Simulation summary

* scheelite-type lead tungstate in I41/a, +1% strain along the [001] axis, no transverse cell relaxation: DFT (LDA) conduction-band effective mass 0.93 mₑ
* monoclinic C7H5As in Pc: rVV10 conduction-band effective mass 1.82 mₑ
* trigonal TiPd2O6 in P-31m: vdW-DF (remark: doubtful) conduction-band effective mass 0.70 mₑ
* trigonal Cs2LiCoI6 in P-3m1: DFT-r2SCAN (remark: doubtful) conduction-band effective mass 1.32 mₑ